DFT results

We ran PET-OMAD-S (machine-learned potential) on Sr2SbTaO6 (P4/mmm) (at 8 GPa) and found that its average volume per atom is 13.3 A^3/atom.